Simulation summary

- cerium(III) vanadium(III) oxide [P2₁/c, #14]: r2SCAN+U mean electron effective mass 11.00 electron masses